Calculated properties

[r2SCAN+rVV10] free-standing Hf0.5Zr0.5O2 slab (parent phase: polar orthorhombic Pca21, orientation: (100), cation layers: 6), 2 HCl adsorbed for every 26 Å² of each face, alternately stacked Hf and Zr planes, polar direction parallel to c (remark: not checked against measurements; the bare film is only metastable; sensitive to the arrangement of H): change in ionisation energy from the bare film (from the bulk band edge, mean of both faces) = 0.93 eV
[r²SCAN] amorphous oxide with a metal composition of In:Ga:Zn = 1:2:1, In atom (bonded to 6 O; 3.63 Å from the defect) at an O vacancy with one H 2.4 Å away (charge -1; as H on metal; the missing O was bonded to 3 Ga; the metals nearest to the vacant site are Ga at 1.4 Å, Zn at 2.0 Å, Ga at 2.3 Å, Zn at 3.0 Å and Ga at 3.2 Å) (remark: such values missed their lab check, which had only other elements; a learned potential made the glass; metals trap two of the electrons, and in HSE06 such forms are almost never as stable as charge +1; the sign means little, as η is near 1): quadrupole coupling C_Q of ¹¹⁵In = 195 MHz, field-gradient asymmetry η = 0.96
[HSE06 at r2SCAN's lattice] rutile germania (space group P4_2/mnm), nitrogen-hydrogen pair (N_O–H_i), charge 0, Cs symmetry, local vibrational mode: the highest of 3, mainly a stretch of N-H: harmonic wavenumber = 3449 cm-1
[HSE06] InAl3P4 (space group P-43m), Ir on In's site, an ordered alloy: distance from the Ir atom to its nearest neighbour, P (charge -1) = 2.34 Å, displacement of the Ir atom from the lattice site (charge -1) = 0.01 Å, distance from the Ir atom to its nearest neighbour, P (charge -2) = 2.32 Å, displacement of the Ir atom from the lattice site (charge -2) = 0.16 Å
[HSE06-D3(BJ)//r2SCAN+rVV10] AlOF (amorphous), ligand transfer F* + Zn(CH3)2 → CH3* + ZnF(CH3), which hands CH3 to a top Al atom (originally bonded to 4 F and 2 O), 1.39 nm² surface cell (remark: not checked against measurements; one site of one small amorphous model; the starting site has a lower form): energy of the most strongly bound state found (relative to the separated reactants) = -1.07 eV, reaction energy (from the most strongly bound state found to the separated products) = 2.13 eV
[HSE06] O vacancy with added F near the interface of monoclinic HfO2(001) on amorphous SiO2, d = 0.5 Å from interface 2 into m-HfO2 (remark: one site in one model): net spin moment (charge state 0) = 1 μB, length of the F atom's shortest bond, to Hf (charge state 0) = 2.057 Å, intrinsic atomic orbital (IAO) charge of the F atom (charge state 0) = -0.49 e, largest Hirshfeld spin of one atom, on Si (charge state 0) = 0.61 μB
[ωB97M-V/SMD//B3LYP-D4] cleavage by aqueous HCl of the Sn–N bond in a SnF3-NHSn(OH)3 cluster modeling the oxidized surface of tin nitride, 3 more waters included explicitly, 1 mol dm⁻³ etchant with its components already associated, metal first takes up the new ligand (remark: this method missed its lab check; includes the metal's uptake of water; the metal may hold too few waters; forms with a further bridge, which can be much lower, were left out): electronic energy of the reactant complex relative to the separated reactants = -249.5 kJ/mol, electronic energy of the first transition state relative to the separated reactants (Sn-Cl forms) = -216.9 kJ/mol, electronic energy of the intermediate relative to the separated reactants (with the bond whole and a new group other than water on the metal) = -295.5 kJ/mol, electronic energy of the product complex relative to the separated reactants = -296.0 kJ/mol
[binary-encounter-Bethe (BEB) theory on G0W0 levels//ωB97X-D3(BJ)] gaseous Mo(dmae)2, name: bis(2-dimethylaminoethoxo)molybdenum (remark: not checked against measurements; a ground state's spin is unsure): total electron-impact ionization cross section at 50 eV = 38.6 Å², total electron-impact ionization cross section at 70 eV = 40.7 Å², total electron-impact ionization cross section at 100 eV = 39.6 Å², total electron-impact ionization cross section at 200 eV = 31.5 Å², total electron-impact ionization cross section at 500 eV = 18.6 Å², total electron-impact ionization cross section at 1000 eV = 11.3 Å²
[r²SCAN] tetragonal (P42/nmc) ZrO2 with Sn on 6.25% of the cation sites, clamped to the polar phase's (111) plane at -2% biaxial strain, in its own lowest orientation, one quasi-random Zr30Sn2O64 cell (remark: the same calculation in r2SCAN+rVV10 missed its lab check; the tetragonal cell has distorted in this method): energy relative to the polar Pca21 film = 1.4 meV per formula unit
[PBEsol on HSE06 geometries] wurtzite aluminum nitride (space group P6_3mc), oxygen-titanium pair (O_N–Ti_Al), -1 charge state, S = 3/2, symmetry close to C1: net spin on all the Al atoms = 0.64 electrons, net spin on all the N atoms = 0.47 electrons, net spin on all the O atoms = 0.13 electrons, net spin on all the Ti atoms = 1.76 electrons
[optB88-vdW//rev-vdW-DF2] H transfer to the surface (Si3H8* → SiH3SiH2SiH2* + H*) on the Si-terminated (112) slab of tetragonal WSi2 with a preadsorbed F layer of 14.5 atoms nm⁻², surface cell area 1.24 nm² (remark: the same calculation in rev-vdW-DF2 missed its lab check on clean surfaces' barriers; the surface itself rearranges; the layer rearranges into a lower form than its reference; the layer has a lower arrangement that the search missed; counts from the reactant's rearranged layer; the top may be too high, as its layer is in a higher form than the reactant's; may include a further rebuilding of the surface): activation barrier from the adsorbed reactant = 1.76 eV
[harmonic transition-state theory on r2SCAN+rVV10//rev-vdW-DF2] Rh(COD)(Cp)(ads) → Rh(cyclo[CCHCHCHCH])(COD)(ads) + H(ads) on Rh(211), cod: 1,5-cyclooctadiene (remark: the same calculation in rev-vdW-DF2 missed its lab check on barriers; an adsorbate's ring lies on the surface, and has nearly left its metal; the slab's lower magnetic state isn't used): log10 of the forward rate constant in s⁻¹ (200 °C) = 10.7, log10 of the forward rate constant in s⁻¹ (300 °C) = 11.1, log10 of the forward rate constant in s⁻¹ (400 °C) = 11.5, log10 of the backward rate constant in s⁻¹ (300 °C, per site at unit coverages) = -0.6
[RPBE//rev-vdW-DF2] MoO2F2* → MoO2F* + F* on Mo(110) precovered with 7.1 CH3/nm², surface cell area 1.12 nm² (remark: the barrier may be too high, as the path starts above the reactants' lowest state; the saddle has no imaginary mode on a rigid slab): activation barrier from the adsorbed reactant = 1.06 eV, energy of the transition state relative to the gas-phase reactant = 0.27 eV, energy of the transition state less that on the clean surface, both relative to the gas = 2.30 eV
[RPBE] Cl segregated to the coincidence interface between W(001) and TiN(001), one impurity atom per 0.80 nm², near-coincidence match of 8:9 surface cells, in-plane rotation 45°, misfit accommodated by straining TiN -0.2% and -0.2% (remark: not checked against measurements; an idealized interface, with no sites tried inside the TiN): segregation energy from a substitutional site in bulk W (negative if bound) (most stable site) = -3.65 eV
[HSE06] m-hafnia, hafnium-site osmium (Os_Hf), charge +3, spin 1/2, about C1 symmetry, nucleus: Hf with 7 O at 2.03 to 2.27 Å, 3.46 Å from the atom with the most spin: net spin on the atom (in its Voronoi cell) = 0.005 electrons, net p spin on the atom (in its PAW sphere) = 0.001 electrons, net d spin on the atom (in its PAW sphere) = 0.003 electrons
[LAK on r2SCAN geometries] heavily doped InGaZnO4 (R3m) in which 3.1×10²¹ titanium atoms per cm³ replace 25% of the zinc atoms, crystalline, Ga and Zn in distinct layers, ordered neutral dopants, lattice constants fixed at pristine r2SCAN values, dopant site symmetry m, SOC neglected (remark: not checked against measurements; another form is close in energy, and other methods may prefer it): shift of the conduction band edge on doping (aligned at the host's cores) = 0.033 eV, spectral weight kept by the conduction band edge = 97 %, share of the conduction band edge on Ti = 1.2 %, spin splitting of the conduction band edge (minority minus majority) = 0.022 eV
[HSE06 on r2SCAN geometries] amorphous oxide with a metal composition of In:Ga:Zn = 3:1:2, O atom (bonded to 2 In and 1 Zn; to 3 In and 1 Zn without the defect; 3.29 Å from the defect) at an O vacancy (charge 0; the missing O was bonded to 4 In; nearest metals In at 2.0 Å, In at 2.1 Å, In at 2.2 Å, In at 2.6 Å and Ga at 3.5 Å) (remark: such values missed their lab check; a learned potential made the glass; includes a lasting rearrangement of the glass; the sign means little, as η is near 1): quadrupole coupling C_Q of ¹⁷O = -1.37 MHz
[optB88-vdW//rev-vdW-DF2] reaction Hf(NH3)Cp2* → HfCp2* + NH3* on Hf/N-terminated HfN(100) (remark: this method puts whole depositions too far uphill): reaction energy (each species adsorbed separately) = -0.31 eV
[r²SCAN] cubic Y2O3 (space group Ia-3), Zr on Y's site, on the Y site with 6 O neighbours at a mean 2.28 Å, net spin 1 μB at charge 0 and 0 μB at charge -1, in a metastable form at charge -1 (remark: such energies were too low in their lab check): vertical photoionization energy (electron release from charge -1) = 0.97 eV
[r2SCAN-D4/SMD//B3LYP-D4] SiH2(OH)-GeH3 Si-Ge bond oxidation by peracetic acid (PAA) with HF in water, cluster model of SiGe, 3 more H2O in the explicit shell, preassociated etchant at 1 mol/L, alternative to the lowest route, oxidation via several elementary steps (remark: this method missed its lab check; ωB97M-V's barriers for Ge and SiGe are far above those from measured etch rates): Gibbs energy barrier at 25 °C (largest rise from the reactants or any minimum reached first) = 57.3 kJ/mol
[r²SCAN] anatase titania (space group I4_1/amd), titanium-site iron (Fe_Ti), net spin moment: 4 μB for charge +2, 3 μB for charge +1 (remark: the same atoms are lower as another defect; the spin is unsure; the host also self-traps holes; such energies were too low in their lab check): vertical photoionization energy (hole release from charge +2) = 1.00 eV
[HSE06] alpha-aluminum oxide (space group R-3c), magnesium-copper pair (Mg_Al–Cu_i), charge +1, spin 1/2, about C1 symmetry, nucleus: O with 3 Al at 1.87 to 2.08 Å, 1 Cu at 1.94 Å and 1 Mg at 2.08 Å, 1.94 Å from the atom with the most spin: isotropic ¹⁷O hyperfine coupling a = -34.5 MHz, axial ¹⁷O hyperfine coupling b (A∥ = a + 2b) = -15.1 MHz, net spin on the atom (in its Voronoi cell) = 0.079 electrons, net s spin on the atom (in its PAW sphere) = 0.004 electrons, net p spin on the atom (in its PAW sphere) = 0.068 electrons
[LAK on r2SCAN geometries] amorphous In-Zn oxide (In:Zn = 1:2), O atom (bonded to 1 In and 3 Zn; 3.52 Å from the defect) at an O vacancy (charge 0; the missing O was bonded to 2 In and 2 Zn; nearest metals Zn at 1.5 Å, Zn at 1.6 Å, In at 2.3 Å, In at 2.6 Å and Zn at 2.9 Å) (remark: such values missed their lab check; a learned potential made the glass): quadrupole coupling C_Q of ¹⁷O = 3.45 MHz
[harmonic transition-state theory on optB88-vdW//rev-vdW-DF2] CoCl2* + Si* → CoCl* + SiCl* on Si-terminated CoSi2(111) with a Si precoverage of 16.1 per nm², surface cell area 1.12 nm² (remark: the same calculation in rev-vdW-DF2 missed its lab check on clean surfaces' barriers; it may split as it lands; the barrier may be too low, as DFT didn't follow the whole path; DFT didn't follow the whole path): log10 of the forward rate constant in s⁻¹ (200 °C, per site at unit coverages) = 10.1, log10 of the forward rate constant in s⁻¹ (300 °C, per site at unit coverages) = 10.6, log10 of the forward rate constant in s⁻¹ (400 °C, per site at unit coverages) = 11.0